Crystal & Case & Functional & Remark & Length of the breaking Ir-C bond in the transition state [Å] & abs(ν$_{imag}$) at the TS, rigid slab [1/cm] & net Bader charge on the adsorbate in the activated complex [e] & ZPVE correction to the forward barrier height [eV] \\
\hline
surface reaction IrCl(CO)$_3$(ads) → IrCl(CO)$_2$(ads) + CO(ads) on NH-covered Ir(111) (5.8 NH per nm²) & 1.03 nm² cell & rev-vdW-DF2 & the layer rearranges into a higher form than its reference, and a lower one may exist & 2.69 & 145 & -0.78 & -0.02 \\